Computed values

With r2SCAN meta-GGA, we obtain for GaZrAg2 [Cmcm, orthorhombic] a net magnetization of 0.00 μB/atom.
With r2SCAN meta-GGA, we obtain for Ba3IrO5 [I4/mmm] a theoretical minimum direct band gap of 1.05 eV.